Simulation summary

## CaZn3In (I4mm), +2% biaxial strain in the (100) plane, other dimensions held
DFT (PBEsol) results
electronic DOS in a window of about ±0.2 eV centered on the Fermi energy: 0.438 states/eV per atom
strain energy: 5.732 meV/atom
average in-plane stress (tensile positive): 2.323 GPa

## V$_2$Pt$_3$ (Cmcm), constrained to the V$_2$Ni$_3$ lattice
r2SCAN meta-GGA results
electronic DOS in a window of about ±0.2 eV centered on the Fermi energy: 0.674 states/eV per atom
Voigt–Reuss–Hill shear modulus: 230.9 GPa
Young's modulus (Voigt–Reuss–Hill average): 620.4 GPa
Poisson's ratio from the Hill-averaged bulk and shear moduli: 0.344
aggregate compressional wave velocity V$_P$: 6.985 km s⁻¹
shear sound speed (polycrystalline): 3.410 km s⁻¹

## ScAuSn (P-62m)
revTPSS results
electronic DOS in a window of about ±0.2 eV centered on the Fermi energy: 0.552 states/eV per atom

## Fe$_3$Co$_3$Ni$_4$ (P3m1)
HSE06 hybrid DFT results
electronic DOS in a window of about ±0.2 eV centered on the Fermi energy: 0.355 states/eV per atom
spin polarisation near the Fermi level: -38.07 %
highest spin moment of any atom: 3.155 Bohr magnetons

## V$_5$C$_3$P$_2$ (R-3m)
DFT (PBEsol) results
electronic DOS in a window of about ±0.2 eV centered on the Fermi energy: 0.612 states/eV per atom

## Li2NbF6 (P312)
DFT-LDA results
electronic DOS in a window of about ±0.2 eV centered on the Fermi energy: 1.335 states/eV per atom

## MgTiVO4 (Cm)
DFT (PBEsol) results
remark: not the ground state
electronic DOS in a window of about ±0.2 eV centered on the Fermi energy: 0.409 states/eV per atom
spin polarisation near the Fermi level: 40.63 %
highest spin moment of any atom: 1.739 Bohr magnetons

## Co$_7$Ag (Fmm2), (001) in-plane biaxial strain of +3%, no out-of-plane cell relaxation
DFT (PBEsol) results
electronic DOS in a window of about ±0.2 eV centered on the Fermi energy: 1.030 states/eV per atom
spin polarisation near the Fermi level: -69.70 %
highest spin moment of any atom: 1.689 Bohr magnetons
average in-plane stress (tensile positive): 12.39 GPa

## SrPtSn2Ge (I4mm)
optB88-vdW results
electronic DOS in a window of about ±0.2 eV centered on the Fermi energy: 0.286 states/eV per atom

## Nb$_2$IrGe$_2$ (P4/mbm)
vdW-DF2 results
electronic DOS in a window of about ±0.2 eV centered on the Fermi energy: 0.819 states/eV per atom

## PdAuSb$_2$ (P-3m1), 2 GPa
mBEEF results
electronic DOS in a window of about ±0.2 eV centered on the Fermi energy: 0.387 states/eV per atom
average v$_F$: 8.061 10⁵ m/s

## nickel digermanide (C2/m), under uniaxial strain of -1.5% in the [100] direction
vdW-DF-C09 results
electronic DOS in a window of about ±0.2 eV centered on the Fermi energy: 0.331 states/eV per atom